DFT results

B2 RuGa (Pm-3m), +2% biaxial strain in the (110) plane by DFT-r2SCAN => density of states within about 0.2 eV of the Fermi level 0.881 states/eV per atom, mean Fermi velocity 4.823 10⁵ m/s, Drude plasma energy (mean over directions) 7.472 eV, resistivity times mean free path, ρλ (mean over directions) 5.872 10⁻¹⁶ Ω m², energy relative to the unstrained cell 12.67 meV/atom, mean in-plane stress, positive in tension 7.271 GPa
In₂NSb (R3m) by r2SCAN+SOC => density of states within about 0.2 eV of the Fermi level 0.275 states/eV per atom